DFT results

compound; symmetry; method; remark; transverse acoustic velocity vT in polycrystalline form [km/s]; θD from elastic constants [K]
CoCu8 intermetallic; I4/mmm, No. 139; DFT (PBEsol); -; 2.562; 382.8
SnZn2Se2S2; C2, No. 5; PET-OMat-S (machine-learned potential); -; 2.149; 242.4
K2NaIBr2; Immm; PET-OMat-S (machine-learned potential); -; 1.564; 155.9
ZnMnSn; P4/nmm; DFT (PBEsol); not the ground state; 2.442; 319.3
copper scandium indium oxide Cu3ScIn2O6; C2/m, No. 12; DFT (r2SCAN); -; 2.605; 367.4
GaInCuLiTe4; I-4, No. 82; DFT (PBEsol); -; 1.735; 187.7
hafnium chromium nitride Hf2CrN; P63/mmc, No. 194; DFT (PBEsol); not the ground state; 2.789; 377.1
AuAg3CsRbP2; Cm, No. 8; PET-OMat-S (machine-learned potential); -; 0.844; 88.26
tin lead chloride SnPb3Cl8; Cm, No. 8; SevenNet-l3i5 (machine-learned potential); -; 1.230; 130.8
CdBe2S2Se; Cmc21, No. 36; DFT (PBEsol); -; 3.002; 381.7
ordered Zn0.25Hg0.75Se; Cm, No. 8; DFT (PBEsol); -; 1.461; 163.0
In2AlGaSe4; P1; SevenNet-l3i5 (machine-learned potential); -; 1.525; 166.1
cesium zinc copper selenide CsZnCuSe2; Cmme, No. 67; DFT (PBEsol); -; 1.462; 163.1
Ta3Au intermetallic; Cmmm, No. 65; DFT (PBEsol); -; 1.911; 247.5
VHf3CN3; I4mm, No. 107; DFT (PBEsol); not the ground state; 3.835; 567.2
Mg2NiPd3Al2 intermetallic; I4mm, No. 107; PET-OMat-S (machine-learned potential); -; 2.321; 316.0